Calculated properties

Q: What does r2SCAN+D3(BJ) give for C9H5N (P-1, no. 2) (+0.75% biaxial strain in the (001) plane) (remark: doubtful)?
A: The directional harmonic mean hole mass ⟨1/m_h*⟩⁻¹ is 2.886 m₀.

Q: What does DFT (r2SCAN) give for CuCoRhF6 (P312, no. 149) (spins parallel)?
A: The net spin moment is 0.3 μB/atom.